Simulation summary

r2SCAN meta-GGA gives a Ge vacancy near the interface of SiO2 on Si0.75Ge0.25(110) strained to Si (8.7 Å into the Si0.75Ge0.25 from interface 1, at a site bonded to 2 Ge + 2 Si, Fermi level at the VBM of Si0.75Ge0.25, against Ge) (remark: one site in one model; not checked against measurements) an E_f (q = +2) of 4.20 eV, an E_f (q = +1) of 3.74 eV, an E_f (q = 0) of 3.48 eV, an E_f (q = -1) of 3.73 eV, an E_f (q = -2) of 4.37 eV and an E_f (q = -3) of 5.30 eV.

rev-vdW-DF2 gives the CH2C(CH)CH2 adsorbate on the Al/Ru-terminated RuAl(110) facet (remark: this method missed its lab check) a formation energy ΔE_f with respect to gaseous CH4 and H2 of 3.38 eV.

HSE06 hybrid DFT predicts that an interstitial O defect in the near-interface region of a SiO2/4H-SiC(1-100) stack (0.1 Å into the amorphous SiO2 from interface 2, bonded to 1 C + 2 Si at charge +2, bonded to 2 Si at charge -2, Fermi level at the VBM of 4H-SiC, against O2 molecules) (remark: one site in one model; not checked against measurements) has an E_f (q = +2) of -2.57 eV, an E_f (q = +1) of -2.29 eV and an E_f (q = 0) of -1.30 eV.

HSE06 hybrid DFT gives interstitial F in amorphous InGaZnO4 of low density (4.75 g/cm³) (at a site where it rests at charge -1 as a fluoride ion, with F bonded to Zn at 1.93 Å, In at 2.25 Å, Fermi level at the conduction band minimum, against ½F2) (remark: a learned potential made the glass; not checked against measurements; one site in one model) an E_f (q = -1) of -3.76 eV.

r2SCAN+rVV10//rev-vdW-DF2 gives CH3O adsorbed on Mo(110) precovered with 7.1 CO per nm² (1.12 nm² cell) (remark: the same calculation in rev-vdW-DF2 missed its lab check on clean surfaces) a reaction energy to form it from the gases CH4, H2O and H2 of -0.57 eV and a change in E_ads with respect to the pristine surface (positive = less strongly bound) of 0.00 eV.

rev-vdW-DF2 predicts that atomic Mo adsorbate on Si-terminated Mo3Si(110) with a preadsorbed Si density of 14.8 per nm² (slab area 1.35 × 10⁻¹⁴ cm² per cell) (remark: this method missed its lab check on clean surfaces; the layer has a lower arrangement that the search missed) has an E_form relative to bulk Mo of 0.62 eV and a change in E_ads with respect to the pristine surface (positive = less strongly bound) of -0.57 eV.

RPBE//rev-vdW-DF2 gives Ir(PF3)4* on P-precovered Ir(111), 5.0 P nm⁻² (slab area 1.61 × 10⁻¹⁴ cm² per cell) (remark: the same calculation in rev-vdW-DF2 missed its lab check on clean surfaces) a formation energy ΔE_f with respect to solid iridium and gaseous HF, PH3 and H2 of -4.83 eV.

rev-vdW-DF2 predicts that atomic hydrogen adsorbed on the Si-terminated (111) surface of NiSi2 with 5.2 preadsorbed CH3 per nm² (slab area 1.15 × 10⁻¹⁴ cm² per cell) (remark: this method missed its lab check on clean surfaces) has a ΔE_form, H2(g) reference of -0.26 eV and a change in E_ads with respect to the pristine surface (positive = less strongly bound) of 0.02 eV.

RPBE//rev-vdW-DF2 gives atomic H adsorbed on Ru(10-15) precovered with 3.0 O per nm² (1.35 nm² cell) (remark: the same calculation in rev-vdW-DF2 missed its lab check on clean surfaces) a ΔE_form, H2(g) reference of -0.45 eV and a change in E_ads with respect to the pristine surface (positive = less strongly bound) of 0.08 eV.

HSE06 hybrid DFT predicts that O vacancy in amorphous In–Al–Zn–O with a cation ratio In:Al:Zn of 3:1:2 (site mean, E_F set to the CBM, μ = ½E(O2)) (remark: a learned potential made the glass; not checked against measurements; some of its traps are shallow in r2SCAN, and may ionise in a larger cell) has an E_f (q = 0) of 3.58 eV.

RPBE//rev-vdW-DF2 gives Ti(N(CH3)2)Cl adsorbed on Si/Ti-terminated C54-TiSi2(131) (axes a < b < c) (remark: the same calculation in rev-vdW-DF2 missed its lab check) a formation energy referenced to solid Ti and gas-phase CH4, NH3, HCl and H2 of -1.27 eV.

HSE06 hybrid DFT gives H interstitial near the Si(001) interface with HfSiO4 (0.1 Å into the Si from interface 1, the upper (001) face of Si against HfSiO4, bonded to 1 O at charge +1, bonded to 1 Si at charge -1, Fermi level at the VBM of Si, against H2 molecules) (remark: one site in one model; its depth differs with its charge; not checked against measurements) an E_f (q = -1) of 1.52 eV.

optB88-vdW//rev-vdW-DF2 gives AlH3Cl on the Al-terminated (10-11) surface of Ni2Al3 (remark: the same calculation in rev-vdW-DF2 missed its lab check) a ΔE_f (vs. Al(s), HCl(g), H2(g)) of -3.05 eV.

optB88-vdW//rev-vdW-DF2 gives adsorbed HCO on Rh(211) with preadsorbed CH2CHCH2 at 2.8 per nm² (slab area 1.07 × 10⁻¹⁴ cm² per cell) (remark: the same calculation in rev-vdW-DF2 missed its lab check on clean surfaces; an adsorbed state may be short-lived) a reaction energy to form it from the gases CH4, H2O and H2 of 1.18 eV and a change in E_ads with respect to the pristine surface (positive = less strongly bound) of 0.13 eV.

RPBE//rev-vdW-DF2 predicts that Al(CH3)Cl on Al/Cu-terminated η2-CuAl(001) (axis setting b < c < a) (remark: the same calculation in rev-vdW-DF2 missed its lab check) has a formation energy ΔE_f with respect to solid aluminum and gaseous CH4, HCl and H2 of -0.97 eV.

HISS predicts that the N2 interstitial in amorphous Ga-Zn oxide with a cation ratio of Ga:Zn = 5:1 (averaged over sites adjacent to voids, E_F at the CBM, relative to N2 gas) (remark: a learned potential made the glass; not checked against measurements; without dispersion) has an E_f (q = 0) of 1.23 eV.